We ran HSE06 hybrid DFT on the Sc4FeRh3(100) surface in I4/mmm, tetragonal (8.9 Å thick) (remark: doubtful) and found that its work function φ is 4.12 eV.

When Ta substituting for Ag in AgGaTe2 in I-42d (1 in 8) is calculated with GGA-PBEsol, the ΔE_sub is 2.90 eV.

When Ba2SrMg in P4/mmm, tetragonal is calculated with r2SCAN+SOC, the cell volume per atom is 52.3 Å^3/atom.

When a substitutional Al impurity at the Ga site (Al_{Ga}) in Ti3GaC in R-3m, rhombohedral (substituted fraction x = 1/7) is calculated with GGA-PBEsol, the density of electronic states g(E) within roughly 0.4 eV on either side of the Fermi level is 0.657 states/eV per atom.

When B27-titanium monoboride is calculated with r2SCAN meta-GGA, the density of electronic states g(E) within roughly 0.2 eV on either side of the Fermi level is 0.461 states/eV per atom.

We ran PBEsol+DMFT on Ga substituting for Ni in Nb3NiS6 in P6322 (1 in 4) and found that its maximum long-time d-shell magnetic moment in the paramagnetic phase is 0.660 Bohr magnetons and its largest instantaneous d-shell moment m_inst is 1.679 Bohr magnetons.

We ran MACE-MPA-0 (machine-learned potential) on MnNi3Se4 in P-43m and found that its VRH shear modulus G is 18.92 GPa, its VRH-averaged elastic modulus E is 49.69 GPa, its C11 is 67.66 GPa, its C12 is 32.63 GPa, its C44 is 19.92 GPa and its Voigt-Reuss-Hill Poisson ratio ν_VRH is 0.313.

We ran HISS on the beta-NaFeO2-type lithium indium disulfide(100) surface (6.9 Å thick) and found that its VBM depth below vacuum is 7.05 eV.